First-principles data

## Ge2InGaTe5 (space group R3m)
LDA results
energy of formation: -0.2 eV per atom

## orthorhombic MgZnO2 (space group Imma)
SevenNet-l3i5 (machine-learned potential) results
energy of formation: -2.0 eV per atom

## InSe (space group P63/mmc)
PET-MAD-S 1.6 (machine-learned potential) results
energy of formation: -0.5 eV per atom
experiment: InSe (phase not stated): formation enthalpy = -118 kJ/mol, or -0.6115 eV/atom (298.15 K)

## orthorhombic V3Mn (space group Cmmm)
PBEsol results
remark: doubtful: it includes the strain energy of another functional's geometry
energy of formation: -0.1 eV per atom

## cubic LiOsCa2O6 (space group Fm-3m)
PBEsol results
energy of formation: -2.0 eV per atom

## In2TlAlSbAs3 (space group Cm)
PBEsol+D3(BJ) results
remark: doubtful: it includes the strain energy of another functional's geometry
energy of formation: 0.0 eV per atom

## monazite-type bismuth(III) phosphate (space group P21/c)
PBE+D4 results
energy of formation: -1.9 eV per atom
experiment: formation enthalpy = -1173 kJ/mol (monoclinic)

## Pb3S2Te (space group I4/mmm)
r²SCAN+rVV10 results
energy of formation: -0.6 eV per atom

## orthorhombic CaSnTi2O6 (space group Pmm2)
optB88-vdW results
remark: doubtful: it includes the strain energy of another functional's geometry
energy of formation: -3.0 eV per atom

## RuCo2PdSi8 (space group P4/mmm)
SCAN results
remark: doubtful: it includes the strain energy of another functional's geometry
energy of formation: -0.3 eV per atom

## hexagonal Nb2TaN3 (space group P-6m2)
SevenNet-l3i5 (machine-learned potential) results
energy of formation: -1.1 eV per atom

## orthorhombic GeSb2SeTe3 (space group Imm2)
MS2 results
remark: doubtful: it includes the strain energy of another functional's geometry
energy of formation: -0.1 eV per atom